{"formula": "rhombohedral Sc-Au-Cu-Ga compound Sc₄Au₂CuGa", "sg": "R-3m, rhombohedral", "xc": "r2SCAN+SOC", "remark": "doubtful: it includes the strain energy of another functional's geometry", "formation enthalpy [eV/atom]": -0.70}
{"formula": "monoclinic As₄Ga₃In₅P₄", "sg": "Cm, monoclinic", "xc": "DFT (PBEsol)", "formation enthalpy [eV/atom]": -0.23}
{"formula": "tetragonal Pb₅S₂Se₄Sn₃Te₂", "sg": "I4/mmm, tetragonal", "xc": "PET-MAD-S 1.6 (machine-learned potential)", "formation enthalpy [eV/atom]": -0.51}
{"formula": "Ca2Ni", "sg": "Pnma", "xc": "DFT (PBEsol)", "formation enthalpy [eV/atom]": -0.11}
{"formula": "Ta3Mo2Fe", "sg": "P4/mmm", "xc": "DFT-LDA", "remark": "doubtful: it includes the strain energy of another functional's geometry", "formation enthalpy [eV/atom]": -0.15}
{"formula": "orthorhombic BrCs₄FH₂", "sg": "Pmmm, orthorhombic", "xc": "MS2", "remark": "doubtful: it includes the strain energy of another functional's geometry", "formation enthalpy [eV/atom]": -1.24}
{"formula": "hexagonal tantalum telluride Ta₃Te₄", "sg": "P6₃/m, hexagonal", "xc": "PET-OMat-S (machine-learned potential)", "formation enthalpy [eV/atom]": -0.29}
{"formula": "hexagonal Hf-Fe-Sn compound Hf₆FeSn₂", "sg": "P-62m, hexagonal", "xc": "HSE06 hybrid DFT", "formation enthalpy [eV/atom]": -0.23}
{"formula": "monoclinic barium calcium lanthanum nitride BaCa₃La₂N₄", "sg": "Pm, monoclinic", "xc": "r2SCAN+D3(BJ)", "formation enthalpy [eV/atom]": -1.16}
{"formula": "hexagonal Ir-Cu compound IrCu₃", "sg": "P6₃/mmc, hexagonal", "xc": "r2SCAN meta-GGA", "formation enthalpy [eV/atom]": 0.15}
{"formula": "orthorhombic Ge₄MoNbSi₈W₄", "sg": "Amm2, orthorhombic", "xc": "r2SCAN meta-GGA", "formation enthalpy [eV/atom]": -0.20}
{"formula": "Ir3Co5Ni2", "sg": "P3m1", "xc": "MACE-MPA-0 (machine-learned potential)", "formation enthalpy [eV/atom]": 0.08}
{"formula": "monoclinic AsBiIr₂S₂", "sg": "P2₁, monoclinic", "xc": "DFT (PBEsol)", "formation enthalpy [eV/atom]": -0.42}
{"formula": "monoclinic Hg₆Mg₄S₃Se₂Te₅", "sg": "C2, monoclinic", "xc": "DFT (PBEsol)", "formation enthalpy [eV/atom]": -0.50}
{"formula": "PbBPO5", "sg": "P3221", "xc": "MACE-MPA-0 (machine-learned potential)", "formation enthalpy [eV/atom]": -2.28}
{"formula": "monoclinic BiS₁₂Sb₇", "sg": "Pm, monoclinic", "xc": "TPSS", "remark": "doubtful: it includes the strain energy of another functional's geometry", "formation enthalpy [eV/atom]": -0.30}